{"compound": "gaseous SiCl3(OiPr)", "system": "name: trichloro(isopropoxy)silane", "method": "CCSD(T)//ωB97X-D3(BJ)", "remark": "not checked against measurements", "IP_vert [eV]": 11.09, "adiabatic ionisation energy [eV]": 10.28, "adiabatic EA [eV]": 0.26, "vertical photodetachment energy of the anion [eV]": 2.49}
{"compound": "a bilayer of GaSe-type Ga2SSe (Se-Ga-Ga-S from the bottom) on HfS2 in AbC AccA stacking", "system": "sites lettered from the bottom, anions in capitals, strained to a common lattice", "method": "rev-vdW-DF2 with spin-orbit coupling", "remark": "not checked against measurements", "valence band maximum at the Γ point with respect to the top-surface vacuum level [eV]": -6.201, "contribution of layer 1 from the bottom to the valence band maximum [%]": 1, "contribution of layer 2 from the bottom to the valence band maximum [%]": 99, "CBM at M vs. vacuum (top surface) [eV]": -5.511, "fraction of the CBM state localized on layer 1 from the bottom [%]": 100, "fraction of the CBM state localized on layer 2 from the bottom [%]": 0.00}
{"compound": "monoclinic HfO2", "space_group": "P21/c", "system": "Ag on Hf's site, charge 0, spin 1/2, about C1 symmetry, nucleus: Hf with 7 O at 2.04 to 2.25 Å, 3.48 Å from the atom with the most spin", "method": "HSE06", "net unpaired spin inside the atomic Voronoi polyhedron [electrons]": -0.001, "Nd↑ − Nd↓ in the atom's PAW sphere [electrons]": -0.002}
{"compound": "non-crystalline In-Zn oxide of metal composition In:Zn = 1:2", "system": "O atom (bonded to 3 In and 1 Zn; 3.96 Å from the defect) at an O vacancy holding one H (charge -1; as H on metal; the missing O was bonded to 4 Zn; nearest metals Zn at 1.8 Å, Zn at 1.8 Å, Zn at 2.0 Å, Zn at 2.1 Å and Zn at 2.9 Å)", "method": "HSE06 on r2SCAN geometries", "remark": "such values missed their lab check; a learned potential made the glass; it may ionize in a larger cell; metals trap two of the electrons, and in HSE06 such forms are almost never as stable as charge +1", "¹⁷O quadrupolar coupling constant C_Q [MHz]": -2.03}
{"compound": "the reaction [CH3][N]1[SiH2]2[N]([CH3])[C]12[CH3]* → cyclo[C(CH3)(NCH3)N(CH3)SiH2]* on Ni/Si-terminated NiSi(010) (axes b < a < c)", "method": "harmonic transition-state theory on rev-vdW-DF2", "remark": "this method missed its lab check on barriers; a bond is so stretched that an adsorbate may be little more than its pieces; further bonds break past the saddle", "log₁₀ of the forward rate constant kf (s⁻¹) at 200 °C": 7.3, "log₁₀ of the forward rate constant kf (s⁻¹) at 300 °C": 8.4, "log₁₀ of the forward rate constant kf (s⁻¹) at 400 °C": 9.2}
{"compound": "nitrogen dangling bond with two Si neighbours and one Ga neighbour plus an added H atom, near the interface of Si3N4 grown on the polar faces of Al0.25Ga0.75N", "system": "a-Si3N4, 1.1 Å from interface 1 on metal-polar Al0.25Ga0.75N(0001)", "method": "r²SCAN", "remark": "one site in one model; shallow levels aren't counted; a lower structure may be missing; the carrier is trapped on other atoms nearby", "equilibrium charge state with EF = E_VBM of Al0.25Ga0.75N [e]": 1, "lowest-energy charge state with the Fermi level at the Al0.25Ga0.75N CBM [e]": 0.00}
{"compound": "β-Si3N4 (0001) surface without adsorbates", "system": "Cl atom (bonded to Ta, and to Si of the surface; Cl-Ta 2.85 Å, Cl-surface Si 2.08 Å) of intact adsorbed TaCl5, surface coverage 0.67 nm⁻²", "method": "r2SCAN+rVV10", "remark": "the surface is metastable, as it has a lower form; partly dissociated, with a bond stretched by over 18%", "vertical position with respect to the top non-H surface atom prior to adsorption [angstrom]": 1.6}
{"compound": "reaction Sc(MeCp)3(g) + 3 Al(CH3CH(CH2)CH3)3(g) → Al3Sc(s) + 3 cyclo[C(CH2)CHCHCHCH](g) + 9 CH3C(CH2)CH3(g) + 6 H2(g)", "method": "CCSD(T) with measured sublimation enthalpies and rev-vdW-DF2's formation energy of the solid", "ΔH_298K for the reaction [eV]": 11.04}
{"compound": "(CH3)2NNH2* → N(CH3)2* + NH2* on PF3/Ru(0001) (PF3 precoverage = 2.9 nm⁻²)", "system": "lateral cell area: 1.02 nm²", "method": "harmonic transition-state theory on r2SCAN+rVV10//rev-vdW-DF2", "remark": "the same calculation in rev-vdW-DF2 missed its lab check on clean surfaces' barriers; may be too fast, as any rise to the separated fragments isn't counted", "log₁₀ of the forward rate constant kf (s⁻¹) at 200 °C": 8.2, "log₁₀ of the forward rate constant kf (s⁻¹) at 300 °C": 9.1, "log₁₀ of the forward rate constant kf (s⁻¹) at 400 °C": 9.7}
{"compound": "ordered In0.75Al0.25As", "space_group": "P-43m", "system": "In-site Nb, alloy with ordered site occupancies", "method": "HSE06", "lowest charge state that is stable [e]": 0.00}
{"compound": "the aqueous cleavage of the Si-O bond of Si(OH)3-OSi(NH2)3 (a cluster model of silicon oxynitride) by water", "system": "3 further explicit waters, in pure water, associative path", "method": "PBE0-D3(BJ)/SMD//B3LYP-D4", "remark": "this method missed its lab check", "maximum Gibbs energy rise from the reactants or any minimum to a later transition state at 25 °C [kJ mol⁻¹]": 75.3, "decadic logarithm of the Eyring–Polanyi rate per bond in s⁻¹ at 25 °C in neat water": -0.4}
{"compound": "Sc,F-codoped polar orthorhombic Hf0.5Zr0.5O2 (Pca2₁) with Sc on 3.12% of cation sites and F on 1.56% of anion sites", "system": "fully relaxed at zero stress, one Zr16Hf15ScO63F special quasirandom structure, uniform switching path that exchanges the polar and spacer layers", "method": "r2SCAN+rVV10", "mean anion displacement relative to the cations [angstrom]": 0.568, "effective charge of an anion over its travel [e]": -1.94}
{"compound": "the aqueous cleavage of the Si-N bond of SiF3-N(CH3)2 (a cluster model of SiCN) by H3PO4", "system": "3 further explicit waters, etchant at 1 mol/L, associative path", "method": "ωB97M-V/C-PCM//B3LYP-D4", "remark": "this method missed its lab check; in ωB97M-V/SMD it lies below a neighboring minimum, so is no barrier from that side", "free energy of the H-transfer transition state TS3 relative to the isolated reactants at 25 °C [kJ mol⁻¹]": -67.5}
{"compound": "reaction of H2F3⁻(aq) with the low-k SiOCH model cluster Si(OSiH3)(CH3)2-OSiH3 that cleaves the Si–O bond", "system": "associative pathway, 3 additional explicit waters, etchant concentration 1 mol/L", "method": "PBE0-D3(BJ)/SMD//B3LYP-D4", "remark": "this method missed its lab check; the change with temperature is unreliable; a lower path may exist", "log10 of the Eyring rate constant per bond (s⁻¹) at 80 °C and 1 M etchant": -0.8}
{"compound": "amorphous In-Zn oxide (In:Zn = 1:5)", "system": "O atom (bonded to 1 In and 3 Zn; 2.95 Å from the defect) at an O vacancy (charge +2; the missing O was bonded to 2 In and 2 Zn; nearest metals In at 2.2 Å, Zn at 2.2 Å, In at 2.4 Å, Zn at 2.5 Å and Zn at 3.2 Å)", "method": "LAK on r2SCAN geometries", "remark": "such values missed their lab check; a learned potential made the glass; the structure isn't a minimum in HSE06", "¹⁷O quadrupolar coupling constant C_Q [MHz]": -1.74}
{"compound": "otherwise H-passivated (110) surface of Si", "system": "band of the Si-H stretch of SiH bonded to three Si (4 modes per cell) at the reacting site after the step SiCl4(g) → SiCl3* + Cl* (at two bonded surface atoms (bare Si and bare Si)), A_cell = 1.3 nm²", "method": "rev-vdW-DF2", "remark": "the product may have lower forms", "mean internuclear distance r of the bonds taking part in the stretch [angstrom]": 1.500}
{"compound": "beta-gallia", "space_group": "C2/m", "system": "F-Mg pair (F_O–Mg_Ga), charge +1, spin 1/2, on the O site with 3 Ga at a mean 1.91 Å and the Ga site with 6 O at a mean 2.00 Å, about C1 symmetry, nucleus: Ga with 6 O at 1.93 to 2.11 Å, 2.11 Å from the atom with the most spin", "method": "PBEsol on HSE06 geometries", "remark": "the isotropic part lacks core polarization", "isotropic hyperfine parameter a(⁶⁹Ga) [MHz]": -39.8, "Ga-69 dipolar hyperfine constant A_dip (A∥ = A_iso + 2A_dip) [MHz]": -0.45}
{"compound": "polar Pca2₁ Hf0.5Zr0.5O2 with anion-site N at 3.12% and charge-compensating O vacancies at 1.56% of the O sites", "system": "Hf16Zr16O61N2 SQS (one configuration), (111) film, in-plane strain -2% biaxial, single domain, long axis labelled 1, polarization axis labelled 3 with its sense taken from the fluorite parent", "method": "PBEsol", "remark": "not checked against measurements", "e33 [C/m2]": -1.44, "e31 [C/m2]": -0.92, "e32 [C/m2]": -1.49, "e15 [C/m2]": -0.08, "e24 [C/m2]": 0.77}
{"compound": "α-cristobalite SiO2(101) slab with 4.9 single Si–OH groups per square nanometer of surface", "system": "reaction O-SiH2(NEt2)* + H2O → O-SiH(NEt2)(OH)* + H2 (co-reactant's ligand exchange; following O-H* + SiH2(NEt2)2 → O-SiH2(NEt2)* + HNEt2; the grafted Si is bonded to one O of the surface), lateral cell size 1.63 nm²", "method": "r2SCAN+rVV10", "lower bound on the imaginary frequency of the transition state [cm-1]": 1026}
{"compound": "ordered Hf0.5Zr0.5O2", "space_group": "Pc", "system": "Ga-La pair (Ga_Hf–La_Hf), polar orthorhombic phase, Hf and Zr in alternate (001) planes, charge -1, spin 1/2, about C1 symmetry, nucleus: Zr with 7 O at 2.05 to 2.32 Å, 2.15 Å from the atom with the most spin", "method": "DD-PBE0 on HSE06 geometries", "remark": "this charge is never the stable one", "quadrupole interaction constant eQV_zz/h for zirconium-91 [MHz]": 26.5, "net unpaired spin inside the atomic Voronoi polyhedron [electrons]": 0.006}
{"compound": "dissociation of adsorbed AlF into adsorbed Al and F on Rh(100)", "method": "optB88-vdW//rev-vdW-DF2", "remark": "this method puts whole depositions too far uphill", "reaction energy at infinite separation of the adsorbed species [eV]": 1.66}
{"compound": "bare Co(0001)", "system": "C atom (in CH3; bonded to 3 H, and to 3 Co of the surface) of the adsorbed product of the step GaMe3 → GaMe2* + Me*, coverage 1.19 per nm²", "method": "r2SCAN ΔSCF on r2SCAN+rVV10 geometries", "remark": "not checked against measurements; the product may have lower forms", "C 1s CLS (ref.: C bonded to 3 H and Ga in GaMe3 gas, WF of adsorbate-free surface added) [eV]": -0.79, "initial-state part of the C 1s shift (relative to C bonded to 3 H and Ga in gaseous GaMe3, after adding the adsorbate-free surface's work function) [eV]": 2.24, "final-state (screening) part of the C 1s shift (relative to C bonded to 3 H and Ga in gaseous GaMe3, after adding the adsorbate-free surface's work function) [eV]": -3.03}
{"compound": "amorphous In-Ga-Zn oxide (In:Ga:Zn = 1:4:1)", "system": "12 In atoms, defect-free, quenched sample 6", "method": "LAK on r2SCAN geometries", "remark": "such values missed their lab check, which had only other elements; a learned potential made the glass", "mean absolute C_Q(¹¹⁵In) (all sites) [MHz]": 176, "average absolute nuclear quadrupole coupling constant (C_Q) of ¹¹⁵In for the 6 sites with 5-fold oxygen coordination [MHz]": 186, "average absolute nuclear quadrupole coupling constant (C_Q) of ¹¹⁵In for the 4 sites with 6-fold oxygen coordination [MHz]": 160}
{"compound": "Ir(Me-amd)(CO)2(ads) → Ir(CH3NC(CH3)NCH2)(CO)2(ads) + H(ads) on the Ir(111) surface precovered with 23.0 B atoms per nm²", "system": "1.61 nm² cell, Me-amd: N,N'-dimethylacetamidinate", "method": "rev-vdW-DF2", "remark": "this method missed its lab check on clean surfaces' barriers; the surface itself rearranges; the layer rearranges into a lower form than its reference; the search may have missed a lower arrangement of the layer", "transition-state energy relative to the gas-phase reactant [eV]": -1.95}
{"compound": "a-Al2O3/a-InGaZnO4 stack", "system": "added In atom (bonded to 4 O at 2.00 to 2.20 Å; 1.4 Å into the amorphous Al2O3 from the interface) at In on Al's site (charge 0; 1.4 Å into the amorphous Al2O3 from the interface) in a stack", "method": "PBEsol ΔSCF on HSE06 geometries", "remark": "atoms' shifts narrowly missed their lab check; one small model of the interface; includes a wider rearrangement of the stack; atoms move off their sites; the band offset between the layers probably has the wrong sign", "In 3d binding energy shift relative to the average inside the defect-free amorphous InGaZnO4 [eV]": 0.55, "initial-state term of the In 3d XPS chemical shift, measured from the mean peak position within the amorphous InGaZnO4 layer of the model without the defect [eV]": 0.28, "total minus initial-state In 3d BE shift, both measured from the mean line inside the amorphous InGaZnO4 with the defect absent [eV]": 0.27}
{"compound": "cubic Y2O3", "space_group": "Ia-3", "system": "Al on Y's site next to Hf on Y's site, in its lowest form at each charge", "method": "HSE06", "remark": "the supercell may bias an open shell's anisotropy; unreliable, as a carrier is only weakly bound; not checked against measurements", "minimum dE_f/dε over defect orientations for biaxial tensile strain in the (001) plane, charge state 0 [meV/%]": 117, "(dE_f/dε_∥)_max over orientations, (001) biaxial strain, tension positive, q = 0 [meV/%]": 143, "dE_f/dε for uniaxial stress ∥ [110] (ε > 0 in tension, q = 0, min. over orientations) [meV/%]": -17, "strain derivative of the defect formation energy for uniaxial stress along [110] (tensile strain positive), charge state 0, maximum over defect orientations [meV/%]": 111}
{"compound": "homogeneous gas reaction in which Ru(CO)4 oxidatively adds HF to afford RuHF(CO)4", "method": "PW6B95-D3(BJ)//ωB97X-D3(BJ)", "remark": "the same calculation in ωB97M-V missed its lab check on transition metals' reaction enthalpies", "ΔH_rxn at 298 K [kJ mol⁻¹]": -51.1}
{"compound": "zero-bias MIM junction of FE ZrO2(001) (Pca2_1) with W(110) on both sides", "system": "8 cation planes thick, bcc W strained to fit the film, abrupt single-domain model, polarization counted from cubic fluorite, with 1/2 H added for each outermost cation at its top interface, polarized toward the top interface, at the interface that the polarization points toward", "method": "r2SCAN+rVV10", "remark": "not checked against measurements", "out-of-plane separation Δz between the film's outermost cations and the electrode's terminating plane [angstrom]": 2.62, "buckling of the first electrode layer [angstrom]": 0.32, "Q_Bader/A of the electrode's nearer half [e/nm²]": 1.51, "mean H Bader charge (outermost H sites of the film) [e]": -0.51, "mean O Bader charge (outermost O sites of the film) [e]": -1.27, "maximum height of the film's H atoms above its outermost cation plane [angstrom]": 1.39}
{"compound": "cleavage of the Al–N(CH3)2 bond in Al(N(CH3)2)(acac)* to form Al(acac)* and N(CH3)2* on Al/Ru-terminated RuAl(110)", "system": "acac: acetylacetonate", "method": "rev-vdW-DF2", "Al-N bond length in the transition state (breaking bond) [angstrom]": 2.48, "imaginary frequency of the transition state (magnitude, rigid slab) [cm-1]": 114, "Bader charge on the adsorbate in the transition state (net) [e]": 0.31, "ZPVE correction to the forward barrier height [eV]": -0.05}
{"compound": "a regular Si-O bond near the interface of SiO2 on Si0.5Ge0.5(001) strained to Si", "system": "0.8 Å into the amorphous SiO2 from interface 1, total charge 0, reaction: among the atoms of Si-O + H2O, a step that breaks O-H and forms Si-O, Si-O and O-H", "method": "r2SCAN + transition-state theory with a kT/h prefactor", "remark": "one path at one site in one model; a more direct path may be much lower; not checked against measurements", "log10(kf/s⁻¹) with zero-point energy correction at 125 °C": -13.7, "log10(kf/s⁻¹) with zero-point energy correction at 400 °C": -2.6, "log10 k_−1 (k_−1 in s⁻¹, reverse step, ZPE-corrected) at 125 °C": 3.3, "log10 k_−1 (k_−1 in s⁻¹, reverse step, ZPE-corrected) at 400 °C": 7.4}
{"compound": "a free-standing (111) film of 4 cation layers cut from brookite (Pbca) TiO2", "system": "indexed on a 9.2 × 5.4 × 5.1 Å cell, with 4 HF taken up on each face per 74 Å² cell", "method": "one-shot HSE06 on r2SCAN+rVV10 orbitals and geometries", "remark": "this method missed its lab check; sensitive to the arrangement of H; the k-mesh can miss a band edge", "ionization energy from the bulk VBM averaged over both surfaces [eV]": 8.78}
{"compound": "lithium fluoride", "space_group": "Fm-3m", "system": "under (110)[1-10] shear, all other stress components relaxed", "method": "RPBE", "remark": "past the first instability in r2SCAN", "τ_true at shear strain γ = 14% [GPa]": 2.61, "τ_true at shear strain γ = 17.5% [GPa]": 2.90, "τ_true at shear strain γ = 19.2% [GPa]": 2.98, "τ_true at shear strain γ = 20.1% [GPa]": 3.00, "τ_true at shear strain γ = 21% [GPa]": 3.02, "τ_true at shear strain γ = 24.5% [GPa]": 3.00}